| crystal | symmetry | case | theory | remark | result |
|---|---|---|---|---|---|
| cubic Mg3Gd | Fm-3m, cubic | Ca-for-Gd substitution (Ca_{Gd}), 1 of 8 replaced | MS0 | not the ground state; doubtful | density of states within about 0.4 eV of the Fermi level 0.432 states/eV per atom; spin polarisation near the Fermi level 2.92 %; net spin moment of the cell 36.94 μB; largest spin moment on one atom 7.244 μB |
| tetragonal Rh3NiGa2 | P4/mmm, tetragonal | Pb-for-Ga substitution (Pb_{Ga}), 1 of 8 replaced | GGA-PBEsol | - | density of states within about 0.4 eV of the Fermi level 0.842 states/eV per atom; spin polarisation near the Fermi level -31.31 %; net spin moment of the cell 4.939 μB; largest spin moment on one atom 0.742 μB |
| Hf2VS4Te2 | C2/m | - | r2SCAN+D3(BJ) | - | density of states within about 0.4 eV of the Fermi level 0.330 states/eV per atom; spin polarisation near the Fermi level 61.02 %; largest spin moment on one atom 1.582 μB |
| 4H-NbSe2 | P-6m2 | Zn substituting for Nb (site 1 of 3), 6.25% Zn | r2SCAN meta-GGA | doubtful: the cells may differ in a second way, such as a distortion that only some of them made, so their differences needn't come from the stated change | density of states within about 0.4 eV of the Fermi level 0.620 states/eV per atom |
| triclinic BaBiO3 (barium bismuthate) | P-1, triclinic | Pb-for-Bi substitution (Pb_{Bi}) (site 2 of 2), 1 of 6 replaced | HSE06 hybrid DFT | doubtful: the cell isn't fully relaxed | density of states within about 0.4 eV of the Fermi level 0.089 states/eV per atom |
| In9SnBi2 | P4/mmm | neutral In-on-Bi antisite, 24-atom cell | r2SCAN meta-GGA | doubtful: the cells may differ in a second way, such as a distortion that only some of them made, so their differences needn't come from the stated change | density of states within about 0.4 eV of the Fermi level 0.445 states/eV per atom |
| monoclinic In8N2As4BiSb | Cm, monoclinic | - | BEEF-vdW | - | density of states within about 0.4 eV of the Fermi level 0.163 states/eV per atom |
| A15 Mo3Ir | - | Bi-for-Mo substitution (Bi_{Mo}), 1 of 24 replaced | optB86b-vdW | - | density of states within about 0.4 eV of the Fermi level 1.053 states/eV per atom |
| Y2ScGa2 | P4/mbm | neutral Ga vacancy, 30-atom cell | HSE06 hybrid DFT | - | density of states within about 0.4 eV of the Fermi level 0.552 states/eV per atom |
| tetragonal Ru3RhAl4 | P4/mmm, tetragonal | Zn-for-Al substitution (Zn_{Al}) (next to 4 Rh and 4 Ru), 1 of 16 replaced | r2SCAN meta-GGA | - | density of states within about 0.4 eV of the Fermi level 0.582 states/eV per atom |
| A15 V3Ir | Pm-3n | Ge substituting for Ir, 1 in 8 | BLYP | - | density of states within about 0.4 eV of the Fermi level 0.878 states/eV per atom |
| hexagonal Sr3RhN3 | P63/m, hexagonal | neutral interstitial Sr (Sr_{i}), cell size N_atoms = 28 | DFT-LDA | - | density of states within about 0.4 eV of the Fermi level 0.630 states/eV per atom |
| Y2CrAgC | P4/mmm | Lu substituting for Y, 1 in 12 | MS1 | - | density of states within about 0.4 eV of the Fermi level 0.478 states/eV per atom; spin polarisation near the Fermi level -12.25 %; net spin moment of the cell 15.3 μB; largest spin moment on one atom 2.858 μB |
| cubic Pd2AuBi | Fm-3m, cubic | Pb-for-Bi substitution (Pb_{Bi}), 1 of 8 replaced | GGA-PBEsol | - | density of states within about 0.4 eV of the Fermi level 0.349 states/eV per atom |
| Zr3PdZn2 | P4/mmm | - | DFT-LDA | - | density of states within about 0.4 eV of the Fermi level 0.799 states/eV per atom |
| monoclinic wolframite-type copper tungstate | - | - | AM05 | not the ground state | density of states within about 0.4 eV of the Fermi level 0.445 states/eV per atom |